With PET-MAD-S 1.6 (machine-learned potential), we obtain for HgGeBi2 (P3m1) a softest optical mode frequency at q = 0 (negative if unstable) of 25.12 1/cm.
With MACE-MPA-0 (machine-learned potential), we obtain for RhCo (P3m1) a softest optical mode frequency at q = 0 (negative if unstable) of 90.21 1/cm.
Calculations on NiIn2 (Fm-3m) with AM05 yield a softest optical mode frequency at q = 0 (negative if unstable) of 141.7 1/cm.
Calculations on GaAlAsSb (Pmm2) (ε_biax = -2% in the (001) plane) with LDA yield a softest optical mode frequency at q = 0 (negative if unstable) of 61.77 1/cm.
With PBE+D3(BJ), we obtain for WMoS2Te2 (P-6m2) (+0.5% uniaxial strain along [0001]) a softest optical mode frequency at q = 0 (negative if unstable) of 33.95 1/cm.
Calculations on antifluorite Li2S (Fm-3m) with PET-OMat-S+D3(BJ) (machine-learned potential) yield a softest optical mode frequency at q = 0 (negative if unstable) of 369.0 1/cm.
With PBEsol, we obtain for rutile iridium dioxide (-2% [110] uniaxial strain) a softest optical mode frequency at q = 0 (negative if unstable) of 169.4 1/cm.
Calculations on rock-salt silver monofluoride (Fm-3m) (+2.4% [001] uniaxial strain) with PET-MAD-S 1.6 (machine-learned potential) yield a softest optical mode frequency at q = 0 (negative if unstable) of 165.6 1/cm.